Simulation summary

C (Fd-3m), Pd on C's site, charge -1, spin 3/2, about Td symmetry, nucleus: Pd with 12 C at 1.87 to 2.58 Å, part of the defect and with the most spin | DD-PBE0 on HSE06 geometries | atomic spin population (Voronoi partitioning): 0.853 electrons
4H-silicon carbide, silicon-on-carbon antisite paired with a scandium atom occupying a silicon lattice site, 4H polytype, charge 0, spin 1/2, on the quasi-cubic site of C and the quasi-cubic site of Si, about C3v symmetry, nucleus: C with 4 Si at 1.96 to 1.99 Å and 1 Sc at 2.28 Å, 4.81 Å from the atom with the most spin | r2SCAN on HSE06 geometries | atomic spin population (Voronoi partitioning): 0.011 electrons